N-covered W(110) at a coverage of 7.1 N atoms/nm², starting from the clean surface, 0.85 nm² slab cell
functional: r2SCAN+rVV10
remark: from a provisional projection
arithmetic mean of the N-W ICOHP over added N atoms bonded to 3 W: -5.82 eV
average covalent bond order ICOBI between N and W for newly added N bonded to 3 W: 0.80

bixbyite In2O3 (space group Ia-3), Ir on In's site, charge +3, spin 3/2, on the In site with 6 O at a mean 2.18 Å, about S6 symmetry, nucleus: Ir with 6 O at 1.93 Å, part of the defect and with the most spin
functional: HSE
remark: transition-metal guests' couplings missed their lab check; much of the isotropic part may be the PAW potential's error; the PAW potential made test molecules' isotropic parts too large; the orbital term is left out, and may be large; the isotropic part lacks core polarization; in a test radical the isotropic part was over 25% off the all-electron value
¹⁹³Ir A-tensor principal component of least magnitude: -65.2 MHz
intermediate-magnitude principal value of the ¹⁹³Ir hyperfine tensor: -65.9 MHz
principal value of A(¹⁹³Ir) with the largest magnitude: -65.9 MHz

zinc-blende gallium phosphide (space group F-43m, #216), Pd_Ga
functional: r2SCAN with HSE06 band edges
remark: such peaks were too low in GaN
peak photon energy emitted if electron capture by the 0 charge state is radiative: 1.36 eV

InAl7N8 (space group Cm, #8), Cd_Al, ordered compound, not a random alloy, Wyckoff site 2a, 4 × N at d_avg = 1.91 Å
functional: HSE
remark: the host's gap may be too narrow; not checked against measurements
(1+/0) thermodynamic transition level above the valence band edge: 0.16 eV
(1+/0) thermodynamic transition level below the conduction band edge: 4.38 eV

amorphous indium gallium zinc oxide with an atomic ratio of In:Ga:Zn = 2:1:3, O atom (bonded to 4 Zn; 3.24 Å from the defect) at interstitial H (charge -1; as H on metal; nearest metals Zn at 1.6 Å, In at 1.9 Å, In at 3.1 Å, In at 3.3 Å and Zn at 3.5 Å)
functional: HSE06 on r2SCAN geometries
remark: such values missed their lab check; a learned potential made the glass; usually not the lowest form at this charge
¹⁷O quadrupolar coupling constant C_Q: -1.23 MHz

single interstitial Zn atom in a-Ru50Ta50, largest-void insertion with ionic relaxation, mean of the per-site values
functional: PBEsol on r2SCAN geometries
remark: the same calculation in r2SCAN missed its lab check; a learned potential made the glass; some hops end in hardly any well; single hops understate the barrier to diffusion
single-hop diffusion barrier, easiest hop: 1.25 eV

indium gallium oxide (amorphous, 1 In per 5 Ga), O atom (bonded to 1 In and 2 Ga; 3.92 Å from the defect) at an O vacancy holding one H (charge -1; as H on metal; the missing O was bonded to 1 In and 2 Ga; nearest metals Ga at 1.3 Å, Ga at 1.8 Å, In at 2.4 Å, Ga at 3.1 Å and Ga at 3.6 Å)
functional: HSE06 on r2SCAN geometries
remark: such values missed their lab check; a learned potential made the glass; the structure isn't a minimum in HSE06; it may ionize in a larger cell; metals trap two of the electrons, and in HSE06 such forms are almost never as stable as charge +1
¹⁷O quadrupolar coupling constant C_Q: 5.40 MHz

CHNC(CH3)NCH adsorbed on Al/Ru-terminated RuAl(110)
functional: optB88-vdW//rev-vdW-DF2
remark: the same calculation in rev-vdW-DF2 missed its lab check; some starts fell apart, so it may be short-lived
reaction energy to form it from the gases CH4, NH3 and H2: 4.13 eV